Calculated properties

* tetragonal Ru5MnSi4 [P4/mmm, #123]: DFT-PBEsol (remark: not the ground state) elastic Debye temperature 517.0 K
* hexagonal UAg2F6 [P-62m, #189]: DFT-r2SCAN (remark: doubtful) elastic Debye temperature 191.6 K
* anti-Ruddlesden–Popper Ca4As2O [I4/mmm]: DFT-r2SCAN elastic Debye temperature 425.4 K
* tetragonal Sc4AlN5 [I4/m, #87]: DFT-r2SCAN elastic Debye temperature 923.4 K
* orthorhombic IrNbSi [Pnma, #62]: DFT-HSE06 elastic Debye temperature 472.1 K
* tetragonal AgK5O2Se [P4/mmm, #123]: DFT-HSE06 elastic Debye temperature 226.3 K
* orthorhombic PdY [Pnma, #62]: DFT-PBEsol elastic Debye temperature 240.6 K
* TaRh [Pmma]: DFT-PBEsol elastic Debye temperature 315.5 K
* trigonal Al2GaAs3 [P3m1, #156]: DFT-PBEsol elastic Debye temperature 355.5 K
* MgAg2TiSe4 [I-4]: HSE12s elastic Debye temperature 179.9 K
* orthorhombic ZnCuRbS2 [Cmme, #67]: DFT-PBEsol elastic Debye temperature 199.3 K
* Ta2ZnC [R-3m], on the lattice of Mo2ZnC: DFT-PBEsol elastic Debye temperature 412.8 K
* monoclinic Bi4Ag2Au [C2/m, #12], on the lattice of AuAg2Sn4: DFT-r2SCAN elastic Debye temperature 130.2 K
* rhombohedral Pd2Lu2Li2SiGe [R3m, #160]: DFT-r2SCAN elastic Debye temperature 304.3 K
* tetragonal Hg2CdMgTe4 [I-42m, #121]: DFT-r2SCAN elastic Debye temperature 152.2 K
* monoclinic Y4AsC2Se [P2/m, #10]: DFT-HSE06 elastic Debye temperature 391.0 K
* orthorhombic AlGa2N2As [Imm2, #44]: MACE-MPA-0 (machine-learned potential) (remark: doubtful: it relaxed to a cell whose proportions differ from the given one's by over 8%) elastic Debye temperature 397.9 K
* monoclinic AlMnB [C2/m, #12]: DFT-PBEsol elastic Debye temperature 784.8 K
* orthorhombic Mg4SSe3 [Pmm2, #25]: DFT-HSE06 elastic Debye temperature 281.4 K
* monoclinic CaSrSe4 [C2/m, #12]: DFT-r2SCAN elastic Debye temperature 195.5 K
* tetragonal MoTa2Ti [P4/mmm, #123]: EAM (force field) elastic Debye temperature 302.6 K
* orthorhombic Ga2Au3Ni3 [Pmmm, #47]: DFT-PBEsol elastic Debye temperature 258.5 K
* orthorhombic Ga5InSb3As3 [Pmm2, #25]: SevenNet-0 (machine-learned potential) elastic Debye temperature 205.8 K
* trigonal CrNa3Br6 [P-31c, #163]: DFT-PBEsol elastic Debye temperature 148.4 K
* tetragonal MgCs2GeS4 [I-42m, #121]: DFT-PBEsol elastic Debye temperature 199.4 K
* orthorhombic Ga2Ag3Ni3 [Pmmm, #47], on the lattice of Ni3Cu3Ga2: DFT-PBEsol elastic Debye temperature 438.5 K
* MgSc2SiN4 [I-42m]: DFT-PBEsol elastic Debye temperature 580.3 K
* trigonal Al4In2As5Sb [P3m1, #156]: DFT-PBEsol elastic Debye temperature 298.9 K
* CaCu2Al [R-3m]: DFT-HSE06 elastic Debye temperature 344.9 K
* monoclinic Mo4Zr4SiGe3 [Pm, #6]: DFT-r2SCAN elastic Debye temperature 451.9 K
* cubic Ir2MnHf [Fm-3m, #225]: DFT-PBEsol elastic Debye temperature 285.7 K
* rhombohedral Ca4N2BrI [R-3m, #166]: DFT-PBEsol elastic Debye temperature 371.3 K